Simulation summary

clean NiSi(010) (Pnma setting, b the shortest axis), surface Si atom (bonded to 4 Ni and Si, and to W of the adsorbate; 0.1 Å above the adsorbate-free surface's top heavy atom) beside reacted WF6 (split into F5W (on Si) and F (on Si)), coverage 0.89 per nm² by r2SCAN+rVV10 (remark: the thin slab distorts; the surface is metastable, as it has a lower form; other products may be lower) → shortest Si–Ni bond length 2.24 Å, largest bond length d(Si–Ni) 2.40 Å, internuclear distance of the silicon-silicon bond 2.50 Å, silicon–tungsten bond distance to the adsorbate 2.52 Å